DFT results

Al2NP [R3m] (biaxially strained by +1% in the (11-20) plane) was studied in GGA-PBEsol, where its E_strain equals 2.154 meV atom⁻¹ and its avg. in-plane stress (+ = tension) equals 2.354 GPa.
Within PBE+D3(BJ), HgCdCl2Br2 [P2_1/m] (-1.6% [010] uniaxial strain) is found to have an E_strain of 0.792 meV atom⁻¹ and a σ_uniaxial (tensile > 0) of -0.532 GPa.
Within GGA-PBEsol, SiSn [Pmma] (biaxially strained by -1.2% in the (100) plane) is found to have an E_strain of 3.519 meV atom⁻¹ and an avg. in-plane stress (+ = tension) of -1.676 GPa.
Within PET-OMat-S (machine-learned potential), VTiO4 [Pc] (-1.5% [010] uniaxial strain) is found to have an E_strain of 1.141 meV atom⁻¹ and a σ_uniaxial (tensile > 0) of -2.340 GPa.
Au4N3Br2Cl [C2] (+3% [100] uniaxial strain) was studied in GGA-PBE, where its E_strain equals 2.703 meV atom⁻¹ and its σ_uniaxial (tensile > 0) equals 1.417 GPa.
A two-dimensional crystal of Al2SeS (both in-plane lattice constants changed by -1%) was studied in MACE-MPA-0 (machine-learned potential), where its E_strain equals 2.031 meV atom⁻¹ and its avg. in-plane σ2D (tension > 0) equals -1.157 N/m.
Sn3Ge5 [P3m1] (uniaxial ε_[1-100] = +2%, ε⊥ = 0) was studied in GFN1-xTB (tight binding), where its E_strain equals 3.142 meV atom⁻¹ and its σ_uniaxial (tensile > 0) equals 1.834 GPa.
Within MACE-MPA-0 (machine-learned potential), Zn5Hg2S6Se [R3m] (biaxially strained by -2.25% in the (0001) plane) is found to have an E_strain of 7.804 meV atom⁻¹ and an avg. in-plane stress (+ = tension) of -2.552 GPa.
Cs6OBr4 [R-3c] (biaxially strained by -0.75% in the (10-10) plane) was studied in GGA-PBEsol, where its E_strain equals 0.414 meV atom⁻¹ and its avg. in-plane stress (+ = tension) equals -0.183 GPa.
Within PET-OMat-S (machine-learned potential), GdNa3Br6 [R3] (uniaxial ε_[0001] = +1.5%, ε⊥ = 0) is found to have an E_strain of 0.576 meV atom⁻¹ and a σ_uniaxial (tensile > 0) of 0.371 GPa.
Within PET-OMat-S+D3(BJ) (machine-learned potential), Ga3AsSb2 [I-4m2] (biaxially strained by -1.5% in the (001) plane) is found to have an E_strain of 3.423 meV atom⁻¹ and an avg. in-plane stress (+ = tension) of -1.356 GPa.
Within LDA, AlInO3 [R3c] (biaxially strained by +2% in the (0001) plane) is found to have an E_strain of 11.80 meV atom⁻¹ and an avg. in-plane stress (+ = tension) of 9.187 GPa.